DFT results

Rb2ZrTe2Se (Cmc2_1), gap: HSE06, wavelength: 589, thickness: 500 / r2SCAN+rVV10 with independent particles and HSE06's gap, where absorption reaches 1 per μm / threshold energy hν for an absorption coefficient of 1 per micron: 1.87 eV
demicheleite-(I) (BiSI) (Pnma) / r2SCAN+rVV10 with independent particles and r2SCAN+rVV10's gap, where absorption reaches 1 per μm / threshold energy hν for an absorption coefficient of 1 per micron: 2.10 eV
BaAgF5 (I-4m2) / an independent-particle absorption spectrum (r2SCAN+rVV10, shifted to HSE06's gap) / threshold energy hν for an absorption coefficient of 1 per micron: 2.44 eV / IPA optical dielectric constant: 2.67 / variation of the optical absorption onset with polarisation: 0.04 eV / calculated blueshift of the optical absorption onset from the electronic band gap: 0.56 eV
Na3HTe (Pm-3m) / r2SCAN with independent particles and r2SCAN's gap, where absorption reaches 1 per μm (remark: by direct transitions alone, 0.18 eV above the indirect gap) / threshold energy hν for an absorption coefficient of 1 per micron: 3.57 eV